Simulation summary

With r²SCAN, we obtain for Ag3Al2Sr in P6/mmm an enthalpy of formation of -0.23 eV per atom.
With N12, we obtain for LaTl5Te4 in C2/m (remark: doubtful: it includes the strain energy of another functional's geometry) an enthalpy of formation of -0.53 eV per atom.
Calculations on a sheet of TlCl2Br in Cm (1 layer) with rVV10 yield an enthalpy of formation of -0.73 eV per atom.
With LDA, we obtain for a sheet of Tl2ZrBr6 in R-3 (1 layer) (remark: doubtful: it includes the strain energy of another functional's geometry) an enthalpy of formation of -1.36 eV per atom.
Calculations on PdSb2Zr in P4/nmm with r2SCAN+SOC (remark: doubtful: it includes the strain energy of another functional's geometry) yield an enthalpy of formation of -0.59 eV per atom.
Calculations on AuPdSbSn in P3m1 with LDA (remark: doubtful: it includes the strain energy of another functional's geometry) yield an enthalpy of formation of -0.33 eV per atom.
With r²SCAN, we obtain for Al3Ga4P7 in I-4m2 an enthalpy of formation of -0.62 eV per atom.
Calculations on CoIrNiRh in R3m with r²SCAN (remark: doubtful) yield an enthalpy of formation of 0.06 eV per atom.
Calculations on SrPtWO6 in P312 with LDA (remark: doubtful: it includes the strain energy of another functional's geometry) yield an enthalpy of formation of -2.17 eV per atom.
With MACE-MPA-0 (machine-learned potential), we obtain for CaGeSr in P4/nmm an enthalpy of formation of -0.57 eV per atom.
Calculations on La2PdGa10 in I4/mmm with HSE06 (remark: doubtful: it includes the strain energy of another functional's geometry) yield an enthalpy of formation of -0.61 eV per atom.
With r²SCAN, we obtain for AuSn4Sb in C2/c (remark: doubtful: it includes the strain energy of another functional's geometry) an enthalpy of formation of 0.07 eV per atom.
Calculations on Cd6S4SeSn2Te3 in Fmm2 with r²SCAN yield an enthalpy of formation of -0.49 eV per atom.
With MACE-MPA-0 (machine-learned potential), we obtain for Br2K in C2/m an enthalpy of formation of -1.36 eV per atom.
With WC, we obtain for Rb3ScF6 in Fm-3m (remark: doubtful: it includes the strain energy of another functional's geometry) an enthalpy of formation of -3.26 eV per atom.
Calculations on FSe2 in P1 with rVV10 yield an enthalpy of formation of -0.66 eV per atom.